At the r²SCAN on r²SCAN+rVV10 geometries level, a free-standing (001) slab of tetragonal (P42/nmc) Hf₀.₅Zr₀.₅O₂ with 6 cation layers (indexed using lattice parameters 3.6, 3.6 and 5.2 Å, alternating planes of hafnium and zirconium, uptake of 3 H₂O per 26 Å² cell on each face) (remark: not checked against measurements) shows a bulk energy of the parent phase with respect to monoclinic P21/c bulk of 113.7 meV per cation.

At the PBEsol on r²SCAN+rVV10 geometries level, a free-standing (111) slab of polar orthorhombic (Pca21) ZrO₂ with 5 cation layers (Ps along c, 2 × (OH⁻ on the + face, H⁺ on the − face) adsorbed per cell of area 46 Å²) (remark: not checked against measurements) shows a bulk energy of the parent phase with respect to monoclinic P21/c bulk of 52.3 meV per cation.

According to LDA on r²SCAN+rVV10 geometries, a free-standing (101) slab of tetragonal (P42/nmc) HfO₂ with 5 cation layers ((a, b, c) = (3.6, 3.6, 5.2) Å for indexing, 2:1 F-for-O exchange on both faces, 4 O replaced per face per 45 Å² cell) (remark: not checked against measurements) has a bulk energy of the parent phase with respect to monoclinic P21/c bulk of 114.6 meV per cation.